## Hf₃N₅TiZr (R3m), neutral missing zirconium atom (v_Zr), 40-atom supercell, elemental reference states
DFT-r2SCAN results
formation energy: 2.00 eV

## Cd₃HgTe₈Zn₄ (R3m)
DFT (LDA) results
calculated widest gap near the Fermi level: 0.277 eV
calculated gap between filled and empty levels: 0.277 eV

## Sc2N (P63mc)
r²SCAN+D3(BJ) results
formation energy: -1.47 eV per atom

## PdAu3Cu2In3 (P-62m), neutral Cu interstitial, 27-atom cell, from the pure elements
N12 results
remark: doubtful: it includes the strain energy of another functional's geometry
formation energy: 0.40 eV